Simulation summary

Q: What does r2SCAN+rVV10 give for NbN(100), starting from the clean surface, with 10.3 N per nm² each exchanged for 3 F (periodic surface cell, 0.78 nm² in area) (remark: a rebuilt layer, which a real surface needn't reach; the slab may be too thin)?
A: The mean q_Bader(Nb) before modification, lifted surface Nb bonded to 3 added F atoms is 1.60 e, the final mean Bader charge on lifted surface Nb with 3 bonds to added F is 1.66 e, the mean intact Nb–N back-bond length prior to modification for a raised surface Nb atom that binds 3 added F is 2.296 Å and the average length of the intact Nb–N back bonds after surface modification (lifted surface Nb bonded to 3 added F) is 2.078 Å.

Task: estimate the r2SCAN+rVV10 result for Ir(100) + 0.9 Cl/nm² (adsorbed on the bare surface) (periodic surface cell, 1.18 nm² in area).
Answer: mean QTAIM (Bader) atomic charge in the starting surface, surface Ir subsequently bonded to 1 added Cl -0.06 e, mean Bader charge of surface Ir bonded to 1 added Cl, after modification 0.10 e, initial mean bond distance to back-bonded Ir neighbours, intact bonds, for surface Ir that takes up 1 added Cl 2.673 Å and mean bond distance from surface Ir carrying 1 added Cl to its back-bonded Ir neighbors, intact bonds, after modification 2.714 Å

Task: estimate the r2SCAN+rVV10 result for (10-10)-oriented β-Si3N4 with HBr adsorbed on its bare surface to an areal density of 1.5 nm⁻² (periodic surface cell, 1.32 nm² in area) (remark: a rebuilt layer, which a real surface needn't reach).
Answer: mean QTAIM (Bader) atomic charge in the starting surface, surface N subsequently bonded to 1 added H -2.28 e, mean Bader charge of surface N bonded to 1 added H, after modification -2.04 e, average initial length of the N–Si back bonds left unbroken by the modification, for surface N atoms that bond to 1 added H 1.614 Å and mean d(N–Si) of intact back bonds, post-modification, surface N with 1 added H 1.690 Å

Task: estimate the r2SCAN+rVV10 result for hydroxylated MgO(111) with 13.1 bridging OH/nm², plus 8.7 adsorbed HCl/nm² (periodic surface cell, 0.92 nm² in area) (remark: a rebuilt layer, which a real surface needn't reach).
Answer: mean QTAIM (Bader) atomic charge in the starting surface, surface O subsequently bonded to 1 added H -1.55 e, mean Bader charge of surface O bonded to 1 added H, after modification -1.42 e, average initial length of the O–Mg back bonds left unbroken by the modification, for surface O atoms that bond to 1 added H 2.068 Å and mean d(O–Mg) of intact back bonds, post-modification, surface O with 1 added H 2.163 Å

Q: What does r2SCAN+rVV10 give for hydroxylated monoclinic ZrO2(001), with 7.5 bridging OH per nm², after replacing 7.5 OH per nm² by Br (periodic surface cell, 1.07 nm² in area)?
A: The mean QTAIM (Bader) atomic charge in the starting surface, surface Zr subsequently bonded to 2 added Br is 2.66 e, the mean Bader charge of surface Zr bonded to 2 added Br, after modification is 2.56 e, the average initial length of the Zr–O back bonds left unbroken by the modification, for surface Zr atoms that bond to 2 added Br is 2.161 Å and the mean d(Zr–O) of intact back bonds, post-modification, surface Zr with 2 added Br is 2.097 Å.

Q: What does r2SCAN+rVV10 give for initially bare CoSi2(111), ending in a Si-Co-Si trilayer, after adsorbing 16.4 S per nm² (1.10 nm² cell) (remark: a rebuilt layer, which a real surface needn't reach)?
A: The mean q_Bader(Si) before modification, lifted surface Si bonded to 4 added S atoms is 0.41 e and the final mean Bader charge on lifted surface Si with 4 bonds to added S is 2.70 e.

Q: What does r2SCAN+rVV10 give for initially bare InP(110), after adsorbing 4.1 N per nm² (1.47 nm² cell) (remark: a rebuilt layer, which a real surface needn't reach)?
A: The mean QTAIM (Bader) atomic charge in the starting surface, surface In subsequently bonded to 1 added N is 0.91 e, the mean Bader charge of surface In bonded to 1 added N, after modification is 1.10 e, the average initial length of the In–P back bonds left unbroken by the modification, for surface In atoms that bond to 1 added N is 2.552 Å and the mean d(In–P) of intact back bonds, post-modification, surface In with 1 added N is 2.581 Å.

Task: estimate the r2SCAN+rVV10 result for O adsorbed on clean GaAs(110), coverage 2.2 nm⁻² (periodic surface cell, 1.35 nm² in area) (remark: a rebuilt layer, which a real surface needn't reach).
Answer: mean q_Bader(As) before modification, lifted surface As bonded to 2 added O atoms -0.63 e and final mean Bader charge on lifted surface As with 2 bonds to added O 1.56 e

Task: estimate the r2SCAN+rVV10 result for initially bare Si(111), with adatoms and rest atoms (2×2), after adsorbing 0.7 HF per nm² (1.53 nm² cell) (remark: a rebuilt layer, which a real surface needn't reach).
Answer: mean QTAIM (Bader) atomic charge in the starting surface, surface Si subsequently bonded to 1 added F -0.13 e, mean Bader charge of surface Si bonded to 1 added F, after modification 0.83 e, initial mean bond distance to back-bonded Si neighbours, intact bonds, for surface Si that takes up 1 added F 2.398 Å and mean bond distance from surface Si carrying 1 added F to its back-bonded Si neighbors, intact bonds, after modification 2.374 Å

Q: What does r2SCAN+rVV10 give for HCl-modified α-MoO3(010) (3.1 molecules/nm² adsorbed on the bare surface) (periodic surface cell, 1.29 nm² in area) (remark: a rebuilt layer, which a real surface needn't reach; the slab may be too thin)?
A: The mean QTAIM (Bader) atomic charge in the starting surface, surface O subsequently bonded to 1 added H is -1.13 e, the mean Bader charge of surface O bonded to 1 added H, after modification is -1.16 e, the average initial length of the O–Mo back bonds left unbroken by the modification, for surface O atoms that bond to 1 added H is 1.939 Å and the mean d(O–Mo) of intact back bonds, post-modification, surface O with 1 added H is 1.908 Å.

Task: estimate the r2SCAN+rVV10 result for Nb(110) + 13.0 N/nm² (adsorbed on the bare surface) (periodic surface cell, 0.92 nm² in area) (remark: a rebuilt layer, which a real surface needn't reach).
Answer: mean QTAIM (Bader) atomic charge in the starting surface, surface Nb subsequently bonded to 1 added N 0.04 e, mean Bader charge of surface Nb bonded to 1 added N, after modification 0.31 e, initial mean bond distance to back-bonded Nb neighbours, intact bonds, for surface Nb that takes up 1 added N 2.848 Å and mean bond distance from surface Nb carrying 1 added N to its back-bonded Nb neighbors, intact bonds, after modification 2.917 Å

Task: estimate the r2SCAN+rVV10 result for Ge(111), with one H on each top Ge atom, after adsorbing 3.2 H per nm² (1.25 nm² cell) (remark: a rebuilt layer, which a real surface needn't reach).
Answer: mean q_Bader(Ge) before modification, lifted surface Ge bonded to 1 added H atoms 0.31 e and final mean Bader charge on lifted surface Ge with 1 bonds to added H 0.97 e

Task: estimate the r2SCAN+rVV10 result for the surface obtained from clean α-Al2O3(1-102) by exchanging 1.6 O/nm² for 2 Br apiece (periodic surface cell, 1.22 nm² in area) (remark: a rebuilt layer, which a real surface needn't reach).
Answer: mean QTAIM (Bader) atomic charge in the starting surface, surface Al subsequently bonded to 1 added Br 2.58 e, mean Bader charge of surface Al bonded to 1 added Br, after modification 2.55 e, average initial length of the Al–O back bonds left unbroken by the modification, for surface Al atoms that bond to 1 added Br 1.871 Å and mean d(Al–O) of intact back bonds, post-modification, surface Al with 1 added Br 1.882 Å

Q: What does r2SCAN+rVV10 give for GaN (10-10) slab with every top Ga bonded to one NH2 and every top N to one H, plus 4.1 adsorbed HCl per nm² (periodic surface cell, 0.99 nm² in area)?
A: The mean QTAIM (Bader) atomic charge in the starting surface, surface N subsequently bonded to 1 added H is -1.31 e and the mean Bader charge of surface N bonded to 1 added H, after modification is -1.29 e.

Q: What does r2SCAN+rVV10 give for OH/H2O-terminated AlN(0001) (3:1, one ligand on every top Al) after HF adsorption at 4.0 nm⁻² (periodic surface cell, 1.00 nm² in area) (remark: a rebuilt layer, which a real surface needn't reach; the polar slab has an unscreened field; the starting surface has a lower form)?
A: The mean q_Bader(Al) before modification, lifted surface Al bonded to 1 added F atoms is 2.52 e and the final mean Bader charge on lifted surface Al with 1 bonds to added F is 2.60 e.

Q: What does r2SCAN+rVV10 give for initially bare tetragonal SrTiO3(001), SrO-ended, after adsorbing 5.0 HF per nm² (1.21 nm² cell) (remark: a rebuilt layer, which a real surface needn't reach)?
A: The mean q_Bader(Sr) before modification, lifted surface Sr bonded to 4 added F atoms is 1.61 e and the final mean Bader charge on lifted surface Sr with 4 bonds to added F is 1.72 e.